DFT results

Crystal, Symmetry, Case, Theory, Remark, Result
AsCrOSi, No. 59, 90° spiral spin structure, GGA-PBEsol, -, DOS within ~0.4 eV of E_F 0.310 states/eV per atom; maximum local spin moment 3.338 μ_B; E − E(FM start) -49.96 meV per Cr atom
Au3HfNaTe4, No. 215, "(001) in-plane biaxial strain of +3.6%, no out-of-plane cell relaxation", r2SCAN meta-GGA, -, orientationally averaged effective hole mass (harmonic average) 0.359 m_0; strain energy 19.24 meV/atom; direction-averaged in-plane stress σ_ip (positive for tension) 2.523 GPa
RuCoAg2Al6, P3m1, -2.4% biaxial strain in the (10-10) plane, r2SCAN+rVV10+SOC, -, DOS within ~0.2 eV of E_F 0.337 states/eV per atom; strain energy 15.17 meV/atom; direction-averaged in-plane stress σ_ip (positive for tension) -6.580 GPa
Co3NiSi8, No. 65, under biaxial strain of -0.8% in the (001) plane, GGA-PBEsol, -, DOS within ~0.4 eV of E_F 0.280 states/eV per atom; strain energy 1.751 meV/atom; direction-averaged in-plane stress σ_ip (positive for tension) -2.624 GPa
SSeTi, No. 8, -, optB88-vdW, doubtful: it includes the strain energy of another functional's geometry, E_form -1.34 eV/atom
Sr4Zr3O10, I4/mmm, -, RS-DDH, -, calculated energy band gap 5.64 eV
Zr3TiSe4, Fdd2, -, WC, -, DOS within ~0.4 eV of E_F 0.499 states/eV per atom
NiAu5, C2/m, -, EAM (force field), doubtful: it relaxed to a cell whose proportions differ from the given one's by over 8%, modulus of rigidity (Hill average) 31.94 GPa; aggregate Young's modulus Y (VRH) 90.00 GPa; ν (Hill average) 0.409; longitudinal wave speed c_L in a polycrystal 3.400 km s⁻¹; transverse sound velocity v_t of the polycrystalline aggregate 1.333 km s⁻¹; Debye temperature derived from elastic moduli 178.3 K
ordered InP0.5As0.5, No. 6, -, GGA-PBEsol, -, E_form -0.19 eV/atom
Ag2Au6GaSb, C2, -, PET-OMAD-S (machine-learned potential), -, E_form -0.03 eV/atom
AuMgY2, No. 225, under biaxial strain of -1% in the (111) plane, PET-OMat-S (machine-learned potential), -, strain energy 1.744 meV/atom; direction-averaged in-plane stress σ_ip (positive for tension) -1.116 GPa
CaReSb2, P4/nmm, -, GGA-PBEsol, without LO-TO splitting, ω_max(Γ) 213 cm⁻¹
La2O6PtZn, No. 148, -, evGW0@PBEsol, -, calculated smallest valence-to-conduction band gap at the same k-point 3.476 eV
GeH12SiSr2, No. 166, under biaxial strain of +2.4% in the (0001) plane, MACE-MPA-0+D3(BJ) (machine-learned potential), -, strain energy 2.847 meV/atom; direction-averaged in-plane stress σ_ip (positive for tension) 1.815 GPa
FeO6Ti3, No. 36, -, GGA-PBEsol, -, average volume per atom 9.4 Å³ per atom
BaSrMnZn2As2O2, I4mm, +1% biaxial strain in the (001) plane, r2SCAN meta-GGA, -, perpendicular strain ε_⊥ along the (001) normal -0.860 %
Ca2IrZnC, P4/mmm, -, HSE06 hybrid DFT, -, DOS within ~0.2 eV of E_F 0.301 states/eV per atom
GeCO4, I-4, -, HSE06 hybrid DFT, -, incompressibility 66 GPa
RuCo2NiAl4, P4/mmm, +1.2% biaxial strain in the (100) plane, r2SCAN meta-GGA, -, calculated energy band gap 0.00 eV
Li2ReBr6, P-31m, -, MGGAC, not the ground state, maximum local spin moment 2.441 μ_B
BCaPd3, No. 221, -, PET-OMat-S (machine-learned potential), -, modulus of rigidity (Hill average) 15.04 GPa; aggregate Young's modulus Y (VRH) 43.25 GPa; stiffness matrix element C11 180.1 GPa; stiffness matrix element C12 85.55 GPa; stiffness matrix element C44 5.19 GPa; ν (Hill average) 0.438
CuNi5, No. 187, under biaxial strain of +0.75% in the (0001) plane, SevenNet-l3i5 (machine-learned potential), -, average volume per atom 11.0 Å³ per atom
Pt3Pd2Cu, P-3m1, at 6 GPa, DFT-LDA, -, average volume per atom 13.7 Å³ per atom
K2O7SrTa2, No. 139, "uniaxially strained by -3% along [110], zero transverse strain", r2SCAN meta-GGA, -, orientationally averaged effective hole mass (harmonic average) 1.948 m_0; strain energy 11.23 meV/atom; tension-positive uniaxial stress -8.580 GPa